{"compound": "NiCu3", "space_group": "C2/m", "method": "DFT-r2SCAN", "nickel 3d density of states at the Fermi energy per eV per nickel atom": 0.93, "copper 3d density of states at the Fermi energy per eV per copper atom": 0.13}
{"compound": "monoclinic ScTi4Se8", "space_group": "C2", "method": "DFT-r2SCAN", "density of electronic states at ε_F [per eV per atom]": 0.076}